the cobalt scandium oxide CoSc₃O₆ (R3̄) was studied in r2SCAN meta-GGA, where its formation energy per atom equals -3.20 eV atom⁻¹.

Within r2SCAN meta-GGA, BaSrTcO5 (Pnma) is found to have a formation energy per atom of -2.46 eV atom⁻¹.

Within r²SCAN+rVV10, NaGeSiN3 (Cc) is found to have a shear modulus G of 103 GPa and a Young modulus of 259 GPa.

Within r²SCAN+rVV10, the (102) surface of Tl3ZnCl5 (I4/mcm) is found to have a surface formation energy of 0.30 J/m^2.

Within r2SCAN meta-GGA, BaLuCuS3 (Cmcm) is found to have a bulk modulus B0 of 62 GPa.

Within r2SCAN meta-GGA, NaY₁₁Zr₃TcO₂₄ (P1) is found to have a formation energy per atom of -3.56 eV atom⁻¹.

the molybdenum indium boride Mo₅InB₅ (Cmmm) was studied in r2SCAN meta-GGA, where its net magnetic moment μ equals 0.00 Bohr magnetons per atom.

Within r²SCAN+U+rVV10, WMo2O8 (C2/m) is found to have a theoretical density of 5.65 g/cm³ and an E_hull (compound itself excluded from the hull) of 147 meV atom⁻¹.

A (010)-oriented surface of yttrium cadmium gallium germanide Y₂CdGa₃Ge (Cmmm) was studied in RPBE, where its DFT (RPBE) adsorption energy for O* equals -1.01 eV.

the thallium zirconium telluride Tl₂Zr₄Te₅ (P6₃/mmc) (no spin) was studied in r²SCAN+rVV10, where its theoretical Eg equals 0.00 eV.

Rb3Ba10Cu2Nb15O50 (P2/m) was studied in r2SCAN meta-GGA, where its formation energy per atom equals -2.95 eV atom⁻¹.

Within r2SCAN meta-GGA, the lithium platinum technetium oxide LiPt₁₄TcO₁₆ (P1̄) (remark: the magnetic order is undecided) is found to have a site magnetic moment (max.) of 2.09 μB, a saturation magnetization of 0.11 T and an E(lowest non-FM order) − E(FM) of -7 meV per magnetic atom.

the calcium yttrium germanide Ca₃Y₇Ge₆ (P312) was studied in r2SCAN meta-GGA, where its site magnetic moment (max.) equals 0.04 μB, its saturation magnetization equals 0.02 T and its absolute value of the spin polarization at EF equals 45 %.

Within r2SCAN meta-GGA, ε-tricopper antimonide is found to have a volume of 14.6 Å³/atom.

A neutral vacant O site in lithium beryllium oxide Li₂BeO₂ (Ibam) was studied in r2SCAN meta-GGA, where its vacancy-induced change in total magnetic moment equals 0.00 μB.

A (001)-oriented surface of yttrium zirconium nitride YZrN₂ (P4/nmm) was studied in r2SCAN meta-GGA, where its surface formation energy equals 1.06 J/m^2.

Within r²SCAN+U+rVV10, the palladium vanadium fluoride PdV₂F₁₂ (R3̄) is found to have an energy cost of exfoliation per unit area (ΔE_exf) of 14.4 meV/Å^2.

Within r²SCAN+rVV10, the rhodium selenide Rh₂Se₃ (R3̄) is found to have a shear modulus G of 41 GPa and a Young modulus of 105 GPa.

Within r2SCAN meta-GGA, PrRh4B4 (P42/nmc) is found to have a formation energy per atom of -0.58 eV atom⁻¹.

Within r2SCAN meta-GGA, the (0001) surface of Hf6Ta3Sn4C6 (R-3m) is found to have an E_vac − EF of 5.05 eV.

Within revTPSS, Cu2RuBr5 (Cm) is found to have a theoretical Eg of 0.00 eV.

Within r²SCAN+rVV10, CsCu2Sb (C2/m) (remark: the magnetic order is undecided) is found to have a net magnetic moment μ of 0.06 Bohr magnetons per atom.

Within r2SCAN meta-GGA, the (131) surface of Ti2NbAl3 (Cmmm) is found to have an E_vac − EF of 4.45 eV.

Within r2SCAN meta-GGA, the (021) intermetallic Mg₃Ni₂ surface (P2₁/m) (no spin) (remark: perhaps lowered by a distortion) is found to have a surface formation energy of 1.08 J/m^2.